When an N atom (in C6H18N3Sn; bonded to 2 C and Sn, and to In of the surface; one of 2 alike) of reacted Sn(NMe2)4 (split into C6H18N3Sn (on In) and C2H6N (on P)) on clean InP(110) (adsorption density 0.68 nm⁻²) is calculated with r2SCAN on r2SCAN+rVV10 geometries (remark: other products may be lower), the Bader charge of N (ground state) is -1.22 e, the Bader charge of N (with the core hole, counting its charge) is -1.19 e and the adsorbate's gain of Bader electrons with the core hole (which overstates the charge transfer) is 0.28.
When the reaction Si-O + H2O → Si-OH + H-O of one molecule with one Si-O bond in vitreous TiSi2O6 (product structure for a typical bond of length 1.61 Å, where the Si under attack has 4 O neighbors and the departing O has 1 Si and 1 Ti, at 139° to the bond) is calculated with r2SCAN+rVV10 (remark: a learned potential made the glass; other bonds change too; the attacked bond doesn't fully break), the Bader charge of the attacked Si is 3.27 e, the Bader charge of the leaving O is -1.39 e, the Bader charge of the molecule's O is -1.36 e and the Bader charge of the transferred H is 0.66 e.